Simulation summary

compound, case, theory, remark, result
OH-terminated amorphous SiO2 (4.1 OH nm⁻²), "reaction (O)2ZrCl2* + H2O → (O)2ZrCl(OH)* + HCl (co-reactant's ligand exchange; following O-H* + ZrCl4 → O-ZrCl3* + HCl and then O-H* + O-ZrCl3* → (O)2ZrCl2* + HCl; the grafted Zr is bonded to two O and one OH of the surface), 1.45 nm² cell", HSE06-D3(BJ)//r²SCAN+rVV10 with a ωB97M-V cluster correction, not checked against measurements; includes a rearrangement of the surface; one patch of a glass that a learned potential made, E_ads before reaction (negative = bound) -1.05 eV
AlN (P63mc) with Ge on 2.78% of the Al sites (1.3×10²¹ cm⁻³), "periodic array of neutral dopants, at the undoped r2SCAN lattice, no spin-orbit coupling", TASK on r²SCAN geometries, not checked against measurements, theoretical average position of the spin-majority impurity-derived gap band with respect to the valence band top 4.20 eV; theoretical lower edge of the spin-up (majority) impurity band in the bandgap relative to EV 4.04 eV; theoretical E_top − E_VBM of the majority-spin in-gap impurity band 4.28 eV; occupancy of the majority-spin in-gap impurity band 100 %; percentage germanium character of the dopant-induced in-gap band in the majority spin channel 36 %; degree of localisation of the majority-spin in-gap impurity band on the atoms neighbouring Ge 51 %
(111) CaF2 surface, "ligand transfer F* + AlCl(CH3)2 → CH3* + AlFCl(CH3), which hands CH3 to a top Ca atom (originally bonded to 7 F), 1.52 nm² cell", HSE06-D3(BJ)//r²SCAN+rVV10, r2SCAN+rVV10 missed its lab check on barriers; a lower path may exist; no saddle was found; the barrier may be largely the molecule's release from another site, energy barrier from the adsorbed state 3.10 eV
amorphous In2O3, "In atom (bonded to 7 O; to 6 O without the defect; 2.66 Å from the defect) at interstitial H (charge +1; as a hydroxyl; nearest metals In at 2.4 Å, In at 2.7 Å, In at 2.7 Å, In at 2.8 Å and In at 2.8 Å)", LAK on r²SCAN geometries, "such values missed their lab check, which had only other elements; a learned potential made the glass", indium-115 quadrupolar coupling C_Q 232 MHz
conversion of H2O* + O* into 2 OH* on the Rh(100) slab, -, r²SCAN+rVV10//rev-vdW-DF2, the same calculation in rev-vdW-DF2 missed its lab check; the saddle is mainly another motion than the bond's breaking; the top lies below the separated reactants or products, activation energy relative to the separately adsorbed reactants -0.06 eV
zirconium incorporated substitutionally at one lattice site 4.0 Å into ferromagnetic nickel from its (111) surface, -, rev-vdW-DF2, -, h_Zr above the clean-surface top atomic plane -3.93 Å; off-center displacement of Zr 0.08 Å; distance from the zirconium atom to its nearest nickel neighbor 2.51 Å; Bader charge on Zr 1.38 e; Δm of the slab -3.9 μB; greatest distance moved by a host atom 0.18 Å
W on Zn's site with added H near the interface of amorphous HfO2 on amorphous InGaZn4O7, 2.7 Å into the amorphous InGaZn4O7 from interface 1, DFT (r2SCAN), one site in one model; includes a wider rearrangement of the stack; an unsure charge correction; its depth differs with its charge; not checked against measurements, "energy change on passivation, atoms exchanged with H2 molecules, Fermi level at midgap of amorphous InGaZn4O7 (negative if exothermic) -0.94 eV"
clean (111) surface of copper, "one impact of a neutral 5 eV Cl atom, incident along the normal, on a line that passes 0.71 Å from Cu at the top and 1.90 Å from Cu at the top, slab at 0 K", r²SCAN+rVV10 on r²SCAN geometries, "not checked against measurements; one trajectory, not a mean", "lasting energy change of the relaxed slab holding the Cl and whatever left it, at rest, relative to the untouched slab and the free projectile -3.51 eV"
the aqueous cleavage of the Si-Ge bond of Si(OH)2F-GeH3 (a cluster model of SiGe) by water, "3 further explicit waters, in pure water, associative path", r²SCAN-D4/SMD//B3LYP-D4, this method missed its lab check, "ΔG of the reactant complex vs. separated reactants (25 °C) 3.3 kJ mol⁻¹; ΔG(separated reactants → TS1) for Si-O formation with 2 H transfers at 25 °C 49.6 kJ mol⁻¹; ΔG(INT1, adduct) at 25 °C relative to separated reactants 39.8 kJ mol⁻¹; free energy of the second transition state (Si–Ge bond breaking) relative to the isolated reactants at 25 °C 60.5 kJ mol⁻¹; second-intermediate free energy referenced to the free reactants (bond broken, entering group bonded to the centre, 25 °C) 30.9 kJ mol⁻¹; Gibbs free energy of TS3 (H transfer) relative to the separated reactants at 25 °C 32.8 kJ mol⁻¹"
Al(CH3CH(CH2)CH3)3F* → Al(CH3CH(CH2)CH3)2F* + CH3CH(CH2)CH3* on the Al-terminated D0₂₃ ZrAl3(110) surface, -, harmonic transition-state theory on RPBE//rev-vdW-DF2, -, "200 °C forward rate constant, log10(k/s⁻¹) 4.0; 300 °C forward rate constant, log10(k/s⁻¹) 5.6; 400 °C forward rate constant, log10(k/s⁻¹) 6.7; 300 °C reverse rate constant per site at unit coverages, log10(k/s⁻¹) 3.4"
monolayer of WSe2, "one impact of a neutral 25 eV Ar atom, incident along the normal, on a line that passes 1.12 Å from Se at the top and 1.16 Å from W 1.7 Å below the top, slab at 0 K", PBEsol molecular dynamics, "not checked against measurements; one trajectory, not a mean", final translational energy E_f of scattered Ar 5.75 eV; energy ratio E1/E0 of the scattered Ar projectile 23.0 %
elementary step N2H4* → 2 NH2* over Ir(211) in the presence of 1.6 coadsorbed acac ligands per nm², "1.82 nm² cell, acac: acetylacetonate", harmonic transition-state theory on RPBE//rev-vdW-DF2, "the layer has a lower arrangement that the search missed; the layer rearranges into a higher form than its reference, and a lower one may exist; the search may have missed a lower arrangement of the layer", "300 °C reverse rate constant per site at unit coverages, log10(k/s⁻¹) -5.8"